Calculated properties

Crystal & Space group & Case & Theory & Phonon thermal conductivity [W/m-K] & Isotopically pure κ$_{ph}$ [W/m-K] & Lattice thermal conductivity of a polycrystal with 100 nm grains [W/m-K] & Lattice contribution to the thermal diffusivity [mm²/s] & C$_{V}$ per unit volume [MJ/(m³ K)] & Heat-capacity-weighted anharmonic linewidth-to-frequency ratio in percent \\
\hline
ScIn2VO6 & R3 & at 600 K & r2SCAN+U & 3.3 & 3.3 & 2.7 & 1.0 & 3.29 & 5.9 \\